TiGeO4 (P21/c), on the lattice of SnGeO4
functional: GGA-PBE
hole eff. mass (directional harmonic avg.): 1.990 m0

WSSe, sheet
functional: GLLB-SC
hole eff. mass (directional harmonic avg.): 0.427 m0